First-principles data

We ran harmonic transition-state theory on optB88-vdW//rev-vdW-DF2 on the surface reaction CH₃CH₂CH₂CH₂(a) → CH₃CH₂CH₂CH(a) + H(a) on the Si termination of TiSi(210) (unit cell axes b < c < a) (remark: the same calculation in rev-vdW-DF2 missed its lab check on barriers; the barrier may be too low, as DFT didn't follow the whole path) and found that its log10 of the forward rate constant in s⁻¹ (200 °C) is 5.7, its log10 of the forward rate constant in s⁻¹ (300 °C) is 6.9, its log10 of the forward rate constant in s⁻¹ (400 °C) is 7.8 and its log10 of the backward rate constant in s⁻¹ (300 °C, per site at unit coverages) is 4.6.

We ran harmonic transition-state theory on RPBE//rev-vdW-DF2 on the reaction cyclo[C(CH2CH3)CH2CH2CHCH]* → EtCpH* + H* on Ir(100) (EtCpH: 1-ethylcyclopentadiene) and found that its log10 of the forward rate constant in s⁻¹ (200 °C) is 11.8, its log10 of the forward rate constant in s⁻¹ (300 °C) is 12.0, its log10 of the forward rate constant in s⁻¹ (400 °C) is 12.2 and its log10 of the backward rate constant in s⁻¹ (300 °C, per site at unit coverages) is 4.9.

We ran harmonic transition-state theory on optB88-vdW//rev-vdW-DF2 on the reaction H2* → 2 H* on Mo(110) precovered with 6.2 I per nm² (1.12 nm² cell) (remark: the same calculation in rev-vdW-DF2 missed its lab check on clean surfaces' barriers) and found that its log10 of the forward rate constant in s⁻¹ (200 °C) is 12.7, its log10 of the forward rate constant in s⁻¹ (300 °C) is 12.8, its log10 of the forward rate constant in s⁻¹ (400 °C) is 12.8, its log10 of the backward rate constant in s⁻¹ (300 °C, per site at unit coverages) is 5.0 and its log10 of the reaction probability per collision from the gas (300 °C, if the layer doesn't block it) is -1.1.

We ran harmonic transition-state theory on rev-vdW-DF2 on the surface reaction MoBr₄* + Si* ⟶ MoBr₃* + SiBr* over a hexagonal MoSi₂(10-11) slab with Si termination (remark: this method missed its lab check on barriers; the surface itself rearranges; a much lower path may exist; further bonds break past the saddle) and found that its log10 of the forward rate constant in s⁻¹ (200 °C, per site at unit coverages) is -3.0, its log10 of the forward rate constant in s⁻¹ (300 °C, per site at unit coverages) is -0.2, its log10 of the forward rate constant in s⁻¹ (400 °C, per site at unit coverages) is 1.8 and its log10 of the backward rate constant in s⁻¹ (300 °C, per site at unit coverages) is -3.1.

We ran harmonic transition-state theory on rev-vdW-DF2 on the elementary step CH₃N(CH₂)CH₃* → CH₃N(CH₂)CH₂* + H* on the Al/Cu-terminated θ-CuAl₂(101) surface (remark: this method missed its lab check on barriers) and found that its log10 of the forward rate constant in s⁻¹ (200 °C) is 3.7, its log10 of the forward rate constant in s⁻¹ (300 °C) is 5.5, its log10 of the forward rate constant in s⁻¹ (400 °C) is 6.8 and its log10 of the backward rate constant in s⁻¹ (300 °C, per site at unit coverages) is 8.6.

When *Zr(C₂H₅)F₃ + *H → *ZrF₃ + *C₂H₆ on ZrAl₃(110) (D0₂₃, Al-terminated) is calculated with harmonic transition-state theory on rev-vdW-DF2 (remark: this method missed its lab check on barriers; the saddle is only one stage's, and another may be higher; DFT didn't follow the whole path), the log10 of the forward rate constant in s⁻¹ (200 °C, per site at unit coverages) is 4.7, the log10 of the forward rate constant in s⁻¹ (300 °C, per site at unit coverages) is 6.2, the log10 of the forward rate constant in s⁻¹ (400 °C, per site at unit coverages) is 7.3 and the log10 of the backward rate constant in s⁻¹ (300 °C, per site at unit coverages) is 7.7.

When the dissociation of SiH₃N(C(CH₃)(NCH(CH₃)₂))(CH(CH₃)₂)* into iPr-amd* and SiH₃* on the Co(0001) surface (iPr-amd: N,N'-diisopropylacetamidinate) is calculated with harmonic transition-state theory on optB88-vdW//rev-vdW-DF2 (remark: the same calculation in rev-vdW-DF2 missed its lab check on barriers; a lower, chelated state may have been missed; the path may rise further; it probably has a faster way to split; only an estimate, as no saddle converged; further bonds break past the saddle), the log10 of the forward rate constant in s⁻¹ (200 °C) is 7.9, the log10 of the forward rate constant in s⁻¹ (300 °C) is 8.4 and the log10 of the forward rate constant in s⁻¹ (400 °C) is 8.8.

We ran harmonic transition-state theory on optB88-vdW//rev-vdW-DF2 on the conversion of adsorbed TiCl₄ and adsorbed SiH₃ into adsorbed TiCl₃ and adsorbed SiH₃Cl on Si/Ti-terminated Ti₅Si₃(0001) (remark: the same calculation in rev-vdW-DF2 missed its lab check on barriers; the program warned about an electronic state; a much lower path may exist; only an estimate, as no saddle converged; further bonds break past the saddle) and found that its log10 of the forward rate constant in s⁻¹ (200 °C, per site at unit coverages) is -17.9, its log10 of the forward rate constant in s⁻¹ (300 °C, per site at unit coverages) is -12.4, its log10 of the forward rate constant in s⁻¹ (400 °C, per site at unit coverages) is -8.4 and its log10 of the backward rate constant in s⁻¹ (300 °C, per site at unit coverages) is -18.4.